Pt₅Cu (P6̄2m)
functional: PBEsol
ΔEf: 0.01 eV atom⁻¹

MgTaVO₆ (Cm)
functional: r2SCAN
ΔEf: -2.87 eV atom⁻¹

Bi₂SnTeSe₄ (P1)
functional: LDA
remark: doubtful: it includes the strain energy of another functional's geometry
ΔEf: -0.12 eV atom⁻¹

NiGaF₆ (R3̄), spins ferromagnetic
functional: LDA
remark: doubtful: it includes the strain energy of another functional's geometry
ΔEf: -2.28 eV atom⁻¹

MnCr₄Al (F4̄3m)
functional: PET-OMat-S (machine-learned potential)
ΔEf: 0.08 eV atom⁻¹

Bi₂CF₂ (P3̄m1)
functional: PBEsol
ΔEf: -0.60 eV atom⁻¹

Ga₅NP₄ (Imm2)
functional: revTPSS
remark: doubtful: it includes the strain energy of another functional's geometry
ΔEf: -0.30 eV atom⁻¹

TiBi (Pm3̄m)
functional: RPA@r²SCAN
ΔEf: -0.04 eV atom⁻¹

La4InSnGe4 (P4/m)
functional: PET-OMat-S (machine-learned potential)
ΔEf: -0.80 eV atom⁻¹

KIn₃I₄ (Cmmm)
functional: r2SCAN
ΔEf: -0.92 eV atom⁻¹

Ca₂YSbO₆ (Fm3̄m)
functional: MACE-MPA-0 (machine-learned potential)
ΔEf: -2.66 eV atom⁻¹

Ba₄TeSI₂ (Imma)
functional: r2SCAN
ΔEf: -1.98 eV atom⁻¹

Ti₃Ru₂Pt (P4/mmm)
functional: r2SCAN
ΔEf: -0.83 eV atom⁻¹

Lu₂Nb₂SiO₉ (C2/m)
functional: r²SCAN-L
remark: doubtful: it includes the strain energy of another functional's geometry
ΔEf: -3.06 eV atom⁻¹

W₂Ir₃Zn (P4/mmm)
functional: optB88-vdW
remark: doubtful: it includes the strain energy of another functional's geometry
ΔEf: -0.31 eV atom⁻¹

Ir₇Al (I4/mmm)
functional: HSE06
ΔEf: -0.24 eV atom⁻¹